DFT results

| Formula | Space group | Method | Result |
|---|---|---|---|
| B<sub>17</sub>C<sub>5</sub> | C2 | r²SCAN | density ρ 2.59 g/cm^3; energy above the convex hull of competing phases 26 meV atom⁻¹; atomisation energy per atom 6.61 eV atom⁻¹ |
| V<sub>2</sub>TaZrSe<sub>6</sub> | P3 | r2SCAN+rVV10 | density ρ 6.77 g/cm^3; energy above the convex hull of competing phases 42 meV atom⁻¹; atomisation energy per atom 5.20 eV atom⁻¹; electronic DOS g(E<sub>F</sub>) 0.25 per eV per atom |
| PtSrSe<sub>2</sub> | C2/m | r²SCAN | density ρ 6.87 g/cm^3; energy above the convex hull of competing phases 234 meV atom⁻¹; atomisation energy per atom 4.28 eV atom⁻¹ |
| SnFeMnSe<sub>3</sub> | P4/nmm | r2SCAN+rVV10 | density ρ 5.36 g/cm^3; energy above the convex hull of competing phases 174 meV atom⁻¹; atomisation energy per atom 3.75 eV atom⁻¹ |
| PdCr2Se4 | P-1 | r2SCAN+rVV10 | density ρ 6.33 g/cm^3; atomisation energy per atom 3.91 eV atom⁻¹; electronic DOS g(E<sub>F</sub>) 0.105 per eV per atom |
| RuCa<sub>3</sub>O<sub>5</sub> | P2<sub>1</sub> | r²SCAN | density ρ 4.13 g/cm^3; energy above the convex hull of competing phases 76 meV atom⁻¹; atomisation energy per atom 5.48 eV atom⁻¹ |
| Ir<sub>3</sub>NiFe<sub>6</sub> | R3m | r²SCAN | density ρ 12.50 g/cm^3; energy above the convex hull of competing phases 44 meV atom⁻¹; atomisation energy per atom 5.53 eV atom⁻¹; electronic DOS g(E<sub>F</sub>) 0.83 per eV per atom |
| GaSiBO<sub>5</sub> | P2<sub>1</sub>/c | r²SCAN | density ρ 3.36 g/cm^3; energy above the convex hull of competing phases 49 meV atom⁻¹; atomisation energy per atom 6.04 eV atom⁻¹ |
| InAg<sub>2</sub>Ge | F-43m | r²SCAN | density ρ 8.51 g/cm^3; energy above the convex hull of competing phases 293 meV atom⁻¹; atomisation energy per atom 2.75 eV atom⁻¹; electronic DOS g(E<sub>F</sub>) 0.52 per eV per atom |
| NiPdF4 | P21/c | r2SCAN+U | density ρ 5.36 g/cm^3; energy above the convex hull of competing phases 15 meV atom⁻¹ |
| Co<sub>2</sub>VLi | Fm-3m | r²SCAN | density ρ 6.62 g/cm^3; energy above the convex hull of competing phases 156 meV atom⁻¹; atomisation energy per atom 3.85 eV atom⁻¹; electronic DOS g(E<sub>F</sub>) 0.38 per eV per atom |
| Cd3InCr8AsSe3S12 | Pm | r²SCAN | density ρ 4.60 g/cm^3; energy above the convex hull of competing phases 27 meV atom⁻¹; atomisation energy per atom 3.75 eV atom⁻¹ |
| GaIn<sub>3</sub>Fe<sub>3</sub>MnO<sub>12</sub> | Cmcm | r2SCAN+U | density ρ 6.02 g/cm^3; energy above the convex hull of competing phases 33 meV atom⁻¹ |
| Ba<sub>2</sub>K<sub>2</sub>SCl<sub>4</sub> | P2<sub>1</sub>/m | r²SCAN | density ρ 3.03 g/cm^3; energy above the convex hull of competing phases 32 meV atom⁻¹; atomisation energy per atom 4.03 eV atom⁻¹ |
| ZrAl<sub>4</sub>Mg<sub>2</sub>SiN<sub>8</sub> | Pm | r²SCAN | density ρ 3.57 g/cm^3; atomisation energy per atom 5.62 eV atom⁻¹ |
| Sn<sub>5</sub>Te<sub>4</sub> | P4/nmm | r2SCAN+rVV10 | density ρ 6.51 g/cm^3; energy above the convex hull of competing phases 21 meV atom⁻¹; atomisation energy per atom 3.27 eV atom⁻¹; electronic DOS g(E<sub>F</sub>) 0.12 per eV per atom |
| Sc<sub>2</sub>LaN<sub>3</sub> | C2/m | r²SCAN | density ρ 5.55 g/cm^3; energy above the convex hull of competing phases 82 meV atom⁻¹; atomisation energy per atom 6.27 eV atom⁻¹ |
| GaIn<sub>2</sub>Mg | P2<sub>1</sub>/m | r²SCAN | density ρ 5.79 g/cm^3; energy above the convex hull of competing phases 27 meV atom⁻¹; atomisation energy per atom 2.42 eV atom⁻¹; electronic DOS g(E<sub>F</sub>) 0.35 per eV per atom |
| TiPtCu2 | Pmn21 | r²SCAN | density ρ 11.42 g/cm^3; energy above the convex hull of competing phases 16 meV atom⁻¹; atomisation energy per atom 5.03 eV atom⁻¹; electronic DOS g(E<sub>F</sub>) 0.56 per eV per atom |
| Al<sub>8</sub>Fe<sub>7</sub> | P4/mmm | PBEsol | density ρ 5.50 g/cm^3; energy above the convex hull of competing phases 29 meV atom⁻¹; electronic DOS g(E<sub>F</sub>) 0.98 per eV per atom |
| Sn<sub>2</sub>Pd<sub>2</sub>S<sub>15</sub> | P1 | r2SCAN+rVV10 | density ρ 3.42 g/cm^3; energy above the convex hull of competing phases 35 meV atom⁻¹; atomisation energy per atom 3.50 eV atom⁻¹ |
| AuSb<sub>2</sub>O<sub>6</sub> | C2/m | r2SCAN+rVV10 | density ρ 7.64 g/cm^3; atomisation energy per atom 4.07 eV atom⁻¹ |
| Sn<sub>4</sub>As<sub>2</sub>Se | R-3m | r2SCAN+rVV10 | density ρ 6.50 g/cm^3; energy above the convex hull of competing phases 28 meV atom⁻¹; atomisation energy per atom 3.41 eV atom⁻¹; electronic DOS g(E<sub>F</sub>) 0.22 per eV per atom |
| K<sub>6</sub>Be<sub>4</sub>O<sub>19</sub>C<sub>6</sub> | R-3 | r²SCAN | density ρ 2.17 g/cm^3; energy above the convex hull of competing phases -37 meV atom⁻¹; atomisation energy per atom 5.51 eV atom⁻¹ |